Calculated properties

We ran r²SCAN on BaSr3Zr4O12 in Pm and found that its electron Fröhlich coupling constant is 2.53, its binding energy of the electron polaron is 188 meV, its effective mass of the electron polaron is 1.2 m₀ and its average longitudinal optical (LO) phonon energy is 72 meV.
When La2Ag2O2SeS in No. 99 is calculated with r²SCAN, the electron Fröhlich coupling constant is 1.31, the binding energy of the electron polaron is 48 meV, the effective mass of the electron polaron is 0.43 m₀, the Fröhlich α (holes) is 2.02, the polaron binding energy E_p (holes) is 75 meV and the m* (hole polaron) is 1.2 m₀.
When potassium difluoroiodate in No. 29 is calculated with r²SCAN, the electron Fröhlich coupling constant is 5.85, the Fröhlich α (holes) is 12.3 and the average longitudinal optical (LO) phonon energy is 36 meV.
When carbonyl sulfide in No. 160 is calculated with r2SCAN+rVV10 and r2SCAN, the electron Fröhlich coupling constant is 0.905, the binding energy of the electron polaron is 47 meV, the Fröhlich α (holes) is 1.01, the polaron binding energy E_p (holes) is 60 meV, the m* (hole polaron) is 4.3 m₀ and the average longitudinal optical (LO) phonon energy is 56 meV.